When chlorine trapped by the titanium vacancy in TiB2 (space group No. 191) is calculated with r²SCAN+rVV10 on rescaled r²SCAN geometries (remark: not checked against measurements), the log10 of the vacancy concentration per host atom required to trap 50% of the Cl at 100 °C is -94.3, the log10 of the vacancy concentration per host atom required to trap 50% of the Cl at 400 °C is -52.9 and the log10 of the vacancy concentration per host atom required to trap 50% of the Cl at 800 °C is -33.7. When Cl trapped at a vacancy of W in WC (space group P-6m2) is calculated with r²SCAN+rVV10 on rescaled r²SCAN geometries (remark: not checked against measurements; the small cell strains the interstitial, raising its energy), the log10 of the vacancy concentration per host atom required to trap 50% of the Cl at 100 °C is -91.5, the log10 of the vacancy concentration per host atom required to trap 50% of the Cl at 400 °C is -50.9 and the log10 of the vacancy concentration per host atom required to trap 50% of the Cl at 800 °C is -32.0. When Cl trapped at a vacancy of Ti in Ti2AlC (space group P63/mmc) is calculated with DFT-r2SCAN (remark: not checked against measurements; the lone vacancy reconstructs, with one Al atom moved from its own site to a site of Ti), the log10 of the vacancy concentration per host atom required to trap 50% of the Cl at 100 °C is -50.4, the log10 of the vacancy concentration per host atom required to trap 50% of the Cl at 400 °C is -28.4 and the log10 of the vacancy concentration per host atom required to trap 50% of the Cl at 800 °C is -18.2. When chlorine trapped by the cobalt vacancy in CoSi (space group No. 198) is calculated with DFT-r2SCAN (remark: not checked against measurements; the small cell strains the interstitial, raising its energy), the log10 of the vacancy concentration per host atom required to trap 50% of the Cl at 100 °C is -50.4, the log10 of the vacancy concentration per host atom required to trap 50% of the Cl at 400 °C is -28.3 and the log10 of the vacancy concentration per host atom required to trap 50% of the Cl at 800 °C is -18.1.